Simulation summary

We ran r2SCAN+rVV10 on a surface O atom (bonded to Ga, and to B of the adsorbate; 0.5 Å above the adsorbate-free surface's top heavy atom) beside reacted BCl3 (split into BCl2 (on O and Zn) and Cl (on Ga)) on bare amorphous InGaZnO4 (coverage 0.86 per nm²) (remark: one small patch, and a learned potential made the glass; other products may be lower) and found that its O–Ga bond length is 1.83 Å and its O–B bond length to the adsorbate is 1.30 Å.